DFT results

DFT-PBEsol gives CFLaO3 in No. 189 (under +2.4% shear between [0001] and [11-20]) a lowest optical phonon at the zone centre (negative if imaginary) of 53.50 cm⁻¹, a mean electronic relative permittivity of 3.364 and a long-wavelength refractive index (mean over directions) of 1.834.

PET-OMat-S (machine-learned potential) gives ordered InP0.6Sb0.4 in No. 119 a lowest optical phonon at the zone centre (negative if imaginary) of 34.71 cm⁻¹, a mean lattice thermal conductivity at 300 K of 7.792 W/(m K), a lattice thermal conductivity across the c axis at 300 K of 9.206 W/(m K) and a mean lattice thermal conductivity at 300 K with a single isotope of each element of 7.816 W/(m K).

DFT-HSE06 gives Sr2TaO4 in I4/mmm (at 2 GPa) a lowest optical phonon at the zone centre (negative if imaginary) of 93.70 cm⁻¹.

MACE-MPA-0 (machine-learned potential) predicts that Ag2CuRbS2 in No. 139 (at the lattice parameters of RbNa2CuS2) has a lowest optical phonon at the zone centre (negative if imaginary) of -36.67 cm⁻¹.

PET-OMat-S (machine-learned potential) predicts that CHf2N3Ti2 in No. 44 has a lowest optical phonon at the zone centre (negative if imaginary) of 156.1 cm⁻¹.

DFT-r2SCAN gives BBrCd2ClO3Rb in No. 146 a lowest optical phonon at the zone centre (negative if imaginary) of 23.90 cm⁻¹.

DFT-PBEsol gives hexagonal ZrO in P-62m (+1.8% shear strain between [0001] and [1-100]) a lowest optical phonon at the zone centre (negative if imaginary) of 189.3 cm⁻¹.

DFT-PBEsol gives V3Re in P4/mmm a lowest optical phonon at the zone centre (negative if imaginary) of 156.1 cm⁻¹.

r2SCAN+D3(BJ) predicts that γ-GaSe (+2% uniaxial deformation along [1-100]) has a lowest optical phonon at the zone centre (negative if imaginary) of 58.87 cm⁻¹.

DFT-HSE06 predicts that Cd3FeIr2 in No. 123 (remark: not the ground state) has a lowest optical phonon at the zone centre (negative if imaginary) of 76.89 cm⁻¹.

HISS gives Li3Se2TaTe2 in No. 35 a lowest optical phonon at the zone centre (negative if imaginary) of 41.41 cm⁻¹.

BEEF-vdW predicts that BrInS in No. 31 has a lowest optical phonon at the zone centre (negative if imaginary) of 33.40 cm⁻¹.

DFT-r2SCAN gives Cs2NaInI4 in P2/m (+1% biaxial strain in the (001) plane) a lowest optical phonon at the zone centre (negative if imaginary) of 17.16 cm⁻¹, a mean electronic relative permittivity of 3.376 and a long-wavelength refractive index (mean over directions) of 1.837.

DFT-r2SCAN gives Ga6P5As in P-4m2 a lowest optical phonon at the zone centre (negative if imaginary) of 66.67 cm⁻¹, a mean lattice thermal conductivity at 300 K of 48.39 W/(m K), a lattice thermal conductivity across the c axis at 300 K of 53.92 W/(m K), a lattice thermal conductivity along the c axis at 300 K of 37.32 W/(m K) and a mean lattice thermal conductivity at 300 K with a single isotope of each element of 50.58 W/(m K).

DFT-PBEsol predicts that Al5As5In2Sb2 in No. 160 has a lowest optical phonon at the zone centre (negative if imaginary) of 27.84 cm⁻¹, a mean lattice thermal conductivity at 300 K of 13.91 W/(m K), a lattice thermal conductivity across the c axis at 300 K of 16.35 W/(m K), a lattice thermal conductivity along the c axis at 300 K of 9.051 W/(m K) and a mean lattice thermal conductivity at 300 K with a single isotope of each element of 13.97 W/(m K).

DFT-r2SCAN gives Cu2MnSb in No. 225 a lowest optical phonon at the zone centre (negative if imaginary) of 99.64 cm⁻¹.

DFT-PBEsol gives ZnCN2 in I-42d (at 6 GPa) a lowest optical phonon at the zone centre (negative if imaginary) of 45.57 cm⁻¹.

HSEsol gives AlSb in P63/mmc (+2% biaxial strain in the (0001) plane) a lowest optical phonon at the zone centre (negative if imaginary) of 112.4 cm⁻¹.

DFT-PBEsol gives Cs2Al2N2S in C2/m a lowest optical phonon at the zone centre (negative if imaginary) of 47.75 cm⁻¹, a mean electronic relative permittivity of 5.047 and a long-wavelength refractive index (mean over directions) of 2.247.

DFT-PBEsol gives tetragonal Ba2O6TaY a lowest optical phonon at the zone centre (negative if imaginary) of 25.23 cm⁻¹.

DFT-HSE06 predicts that Au3KNa2P2 in No. 166 has a lowest optical phonon at the zone centre (negative if imaginary) of 31.71 cm⁻¹.

r2SCAN+D3(BJ) gives ordered Zr0.5Ti0.5Se2 in No. 10 a lowest optical phonon at the zone centre (negative if imaginary) of 26.81 cm⁻¹.

DFT-HSE06 predicts that GePt in No. 198 has a lowest optical phonon at the zone centre (negative if imaginary) of 28.18 cm⁻¹.

DFT-PBEsol gives AgBiF4 in No. 141 (under biaxial strain of +0.8% in the (001) plane) a lowest optical phonon at the zone centre (negative if imaginary) of 43.80 cm⁻¹.